r²SCAN predicts that sodium gold hydride (NaAuH2) (No. 166) has an elastic tensor component C11 of 28.2 GPa, an elastic tensor component C12 of 13.6 GPa, an elastic tensor component C13 of 18.8 GPa, an elastic tensor component C33 of 61.7 GPa, an elastic tensor component C44 of 9.6 GPa and an elastic tensor component C14 of -1.9 GPa. r²SCAN gives Ba2CaCuGa2F14 (C2/c) an electron effective mass along [010] of 37 m₀. r²SCAN+rVV10 predicts that potassium lead zirconium telluride (K2PbZrTe4) (No. 10) has a V_zz(Pb) of 4.93 ×10²¹ V/m², a lead electric field gradient (EFG) asymmetry parameter of 0.13, a V_zz(Zr) of -5.86 ×10²¹ V/m², a zirconium electric field gradient (EFG) asymmetry parameter of 0.04, a Zr quadrupolar coupling magnitude of 24.9 MHz and a highest-frequency Zr NQR line of 7.48 MHz. r²SCAN gives silver manganese tin sulfide (AgMn3Sn2S8) (No. 160) a distance between the nearest manganese and sulfur atoms of 2.41 Å, a distance between the nearest silver and sulfur atoms of 2.42 Å and a distance between the nearest tin and sulfur atoms of 2.49 Å. r²SCAN predicts that Ca3O2(AsO4) (No. 36) has a bulk modulus of 75 GPa. r²SCAN predicts that palladium gold telluride (Pd6Au5Te) (No. 71) has an ε″ (interband, 3 eV) of 10 and an ε″ (interband, 5 eV) of 6.1. r²SCAN gives AgIn12Sn6 (R-3) a worst-axis ρ_0λ of 15.6 ×10⁻¹⁶ Ω m². r²SCAN predicts that uranium copper germanide (UCuGe) (No. 187) has a theoretical energy gap including spin-orbit interaction of 0.00 eV.